Calculated properties

We ran r2SCAN on Ag2GaBTeSe3 (space group P1) and found that its polycrystalline longitudinal sound velocity is 3.562 km s⁻¹, its transverse wave speed cT in a polycrystalline solid is 1.765 km s⁻¹ and its Debye temperature derived from elastic moduli is 206.9 K.
When Ni2CoIn3 (space group Cmmm) is calculated with PBEsol, the polycrystalline longitudinal sound velocity is 4.853 km s⁻¹, the transverse wave speed cT in a polycrystalline solid is 2.641 km s⁻¹ and the Debye temperature derived from elastic moduli is 343.0 K.
We ran PBEsol on CaYbCo4Ge4 (space group Cmmm) (remark: doubtful: it relaxed to a cell whose proportions differ from the given one's by over 8%) and found that its polycrystalline longitudinal sound velocity is 5.153 km s⁻¹, its transverse wave speed cT in a polycrystalline solid is 2.966 km s⁻¹ and its Debye temperature derived from elastic moduli is 394.2 K.
We ran PBEsol on CsTlCu2Br3Cl (space group P1) and found that its polycrystalline longitudinal sound velocity is 1.722 km s⁻¹, its transverse wave speed cT in a polycrystalline solid is 0.857 km s⁻¹ and its Debye temperature derived from elastic moduli is 89.54 K.
When Sc4PAsBiSb (space group P2/m) is calculated with PBEsol, the polycrystalline longitudinal sound velocity is 4.853 km s⁻¹, the transverse wave speed cT in a polycrystalline solid is 2.663 km s⁻¹ and the Debye temperature derived from elastic moduli is 316.0 K.
We ran PBEsol on Li2AcAlTe2SeS (space group Cm) and found that its polycrystalline longitudinal sound velocity is 3.605 km s⁻¹, its transverse wave speed cT in a polycrystalline solid is 1.997 km s⁻¹ and its Debye temperature derived from elastic moduli is 227.9 K.
We ran PET-OMAD-S (machine-learned potential) on cadmium monoxide (CdO) (space group Pm-3n) and found that its polycrystalline longitudinal sound velocity is 4.316 km s⁻¹, its transverse wave speed cT in a polycrystalline solid is 1.489 km s⁻¹ and its Debye temperature derived from elastic moduli is 186.0 K. Experimentally, CdO (Fm-3m) has a Debye temperature of 450 K.
We ran LDA on GaB2P3 (space group Imm2) and found that its polycrystalline longitudinal sound velocity is 8.739 km s⁻¹, its transverse wave speed cT in a polycrystalline solid is 5.441 km s⁻¹ and its Debye temperature derived from elastic moduli is 745.7 K.
We ran PET-MAD-S 1.6 (machine-learned potential) on YPdAu4 (space group F-43m) and found that its polycrystalline longitudinal sound velocity is 3.580 km s⁻¹, its transverse wave speed cT in a polycrystalline solid is 1.638 km s⁻¹ and its Debye temperature derived from elastic moduli is 205.5 K.
We ran PET-OMat-S (machine-learned potential) on Ga2Al4InP7 (space group Cm) and found that its polycrystalline longitudinal sound velocity is 6.544 km s⁻¹, its transverse wave speed cT in a polycrystalline solid is 3.753 km s⁻¹ and its Debye temperature derived from elastic moduli is 445.8 K.
When Ca3AlO (space group Pm-3m) is calculated with SevenNet-0 (machine-learned potential), the polycrystalline longitudinal sound velocity is 6.543 km s⁻¹, the transverse wave speed cT in a polycrystalline solid is 3.655 km s⁻¹ and the Debye temperature derived from elastic moduli is 427.7 K.
When MgYRhCu (space group F-43m) is calculated with PET-OMat-S (machine-learned potential), the polycrystalline longitudinal sound velocity is 4.286 km s⁻¹, the transverse wave speed cT in a polycrystalline solid is 1.855 km s⁻¹ and the Debye temperature derived from elastic moduli is 236.9 K.
When Ga3BP3Sb (space group Amm2) is calculated with PBEsol, the polycrystalline longitudinal sound velocity is 5.918 km s⁻¹, the transverse wave speed cT in a polycrystalline solid is 3.499 km s⁻¹ and the Debye temperature derived from elastic moduli is 428.5 K.
When NaLaSeS (space group C2/m) is calculated with PBEsol, the polycrystalline longitudinal sound velocity is 3.979 km s⁻¹, the transverse wave speed cT in a polycrystalline solid is 2.287 km s⁻¹ and the Debye temperature derived from elastic moduli is 254.7 K.
When Li2BaSrP2 (space group Imm2) is calculated with LDA, the polycrystalline longitudinal sound velocity is 5.113 km s⁻¹, the transverse wave speed cT in a polycrystalline solid is 3.116 km s⁻¹ and the Debye temperature derived from elastic moduli is 362.4 K.
We ran PBEsol on Al3InSi2S2 (space group C2) and found that its polycrystalline longitudinal sound velocity is 5.998 km s⁻¹, its transverse wave speed cT in a polycrystalline solid is 3.205 km s⁻¹ and its Debye temperature derived from elastic moduli is 376.4 K.
When InGaAlP3 (space group Imm2) is calculated with PBEsol, the polycrystalline longitudinal sound velocity is 5.920 km s⁻¹, the transverse wave speed cT in a polycrystalline solid is 3.302 km s⁻¹ and the Debye temperature derived from elastic moduli is 391.3 K.
We ran PBEsol on MgCdZr2Zn2 (space group Imma) and found that its polycrystalline longitudinal sound velocity is 4.476 km s⁻¹, its transverse wave speed cT in a polycrystalline solid is 2.452 km s⁻¹ and its Debye temperature derived from elastic moduli is 306.0 K.
When BaSrCa3Te5 (space group Cm) is calculated with r2SCAN, the polycrystalline longitudinal sound velocity is 3.819 km s⁻¹, the transverse wave speed cT in a polycrystalline solid is 2.235 km s⁻¹ and the Debye temperature derived from elastic moduli is 223.9 K.
When NbRhGe (space group F-43m) is calculated with SevenNet-l3i5+D3(BJ) (machine-learned potential), the polycrystalline longitudinal sound velocity is 5.143 km s⁻¹, the transverse wave speed cT in a polycrystalline solid is 1.976 km s⁻¹ and the Debye temperature derived from elastic moduli is 257.3 K.
When Y6Al2C (space group Fm-3m) is calculated with PET-OMAD-S (machine-learned potential), the polycrystalline longitudinal sound velocity is 4.992 km s⁻¹, the transverse wave speed cT in a polycrystalline solid is 3.033 km s⁻¹ and the Debye temperature derived from elastic moduli is 343.1 K.
When NbWMoC3 (space group Amm2) is calculated with PBEsol, the polycrystalline longitudinal sound velocity is 7.653 km s⁻¹, the transverse wave speed cT in a polycrystalline solid is 4.394 km s⁻¹ and the Debye temperature derived from elastic moduli is 662.0 K.
When Ca4Mg2SSe5 (space group C2/m) is calculated with PBEsol, the polycrystalline longitudinal sound velocity is 5.255 km s⁻¹, the transverse wave speed cT in a polycrystalline solid is 3.091 km s⁻¹ and the Debye temperature derived from elastic moduli is 357.6 K.
We ran PBEsol on RuAlO4 (space group P21/c) and found that its polycrystalline longitudinal sound velocity is 8.398 km s⁻¹, its transverse wave speed cT in a polycrystalline solid is 4.508 km s⁻¹ and its Debye temperature derived from elastic moduli is 703.7 K.